{"formula": "Co₃Ir", "sg": "P6₃/mmc", "case": "Ir-193 Mossbauer data", "xc": "r2SCAN", "electric quadrupole splitting at the iridium nucleus [mm/s]": 0.04, "Vzz(Ir) [×10²¹ V/m²]": 0.29, "EFG asymmetry parameter η at the Ir site": 0.00}
{"formula": "Zr3Ir2PdIn2Al", "sg": "Amm2", "case": "193Ir Mössbauer spectrum", "xc": "r2SCAN", "electric quadrupole splitting at the iridium nucleus [mm/s]": 6.55, "Vzz(Ir) [×10²¹ V/m²]": 41.7, "EFG asymmetry parameter η at the Ir site": 0.34}
{"formula": "La₄AuSe₃", "sg": "P2/c", "case": "Au-197 Mossbauer data", "xc": "r²SCAN+rVV10", "electric quadrupole splitting at the gold nucleus [mm/s]": 0.95, "Vzz(Au) [×10²¹ V/m²]": 8.84, "EFG asymmetry parameter η at the Au site": 0.29}
{"formula": "IrCuAu", "sg": "P4/nmm", "case": "193Ir Mössbauer spectrum", "xc": "r2SCAN", "electric quadrupole splitting at the iridium nucleus [mm/s]": -0.58, "Vzz(Ir) [×10²¹ V/m²]": -3.74, "EFG asymmetry parameter η at the Ir site": 0.00}